diamond cubic elemental silicon (Fd$\bar{3}$m, cubic), interstitial nickel adjacent to a substitutional zinc atom, charge -1, spin 1/2, about Cs symmetry; DD-PBE0 on HSE06 geometries; spin population summed over all Ni atoms: 0.23 electrons; spin population summed over all Si atoms: 0.68 electrons; spin population summed over all Zn atoms: 0.09 electrons
rutile stannic oxide (P4$_2$/mnm, tetragonal), nickel-for-tin substitution, charge +1, spin 1/2, about C2v symmetry; PBEsol on HSE06 geometries; spin population summed over all Ni atoms: 0.01 electrons; spin population summed over all O atoms: 1.02 electrons; spin population summed over all Sn atoms: -0.03 electrons